Compound & Symmetry & Case & Method & Remark & Result \\
\hline
hexagonal CuNi6Ge & P-6m2, No. 187 & - & HSE06 & doubtful: the cells may be in different spin or electronic states, so their differences needn't come from the stated change & density of states within about 0.4 eV of the Fermi level 0.390 states/eV per atom; spin polarisation near the Fermi level -33.07 %; largest spin moment on one atom 0.687 μB \\
tetragonal CdNaPS4 & I-4, No. 82 & (100) surface, film 12.8 angstroms in thickness & HSEsol & - & ionization potential 6.77 eV \\
tetragonal WTa5 & P4/mmm, No. 123 & (110) surface, film 9.2 angstroms in thickness & LDA & - & work function 4.54 eV \\
monoclinic MoW2NbSe8 & Cm, No. 8 & neutral tungsten-site vacancy (site 1 of 2), 24-atom supercell, elemental reference states & HSE06+D3(BJ) & doubtful: it includes the strain energy of another functional's geometry & formation energy 3.97 eV \\
AlBN2 & P3m1 & Si substituting for B, 1 in 9 & r²SCAN & - & substitution energy 1.21 eV \\
tetragonal Al5Ni & I4/mcm, No. 140 & neutral nickel-site vacancy, 48-site supercell, μ_Ni at the Ni-rich limit & SevenNet-l3i5 (machine-learned potential) & - & formation energy 2.49 eV \\
Cd2SeTe & P4/nmm & (100) surface, 4.2 Å film & r2SCAN+D4 & - & calculated smallest direct gap 0.970 eV \\
monoclinic B5P2AsSb2 & C2, No. 5 & (100) surface, film 11.5 angstroms in thickness & HISS & - & electron affinity 4.29 eV \\
AlZnY4 & - & slab model of the (101) surface, ca. 10 Å thick, outermost yttrium exchanged for lutetium & MS-PBEl & - & density of states within about 0.2 eV of the Fermi level 1.065 states/eV per atom \\
tetragonal InCuAuPt & I-4m2, No. 119 & (100) surface, film 9.9 angstroms in thickness & r²SCAN & - & work function 4.41 eV \\
orthorhombic CuSr2O3 & Immm, No. 71 & scandium-for-copper substitution, 1-in-5 replacement & PBEsol & doubtful: the average over energy may be far from the value at the Fermi level itself, and can even change the other way & density of states within about 0.4 eV of the Fermi level 0.211 states/eV per atom \\
hexagonal W2VCN2 & P-6m2, No. 187 & (11-20) surface, film 4.3 angstroms in thickness & r²SCAN & - & density of states within about 0.2 eV of the Fermi level 0.770 states/eV per atom \\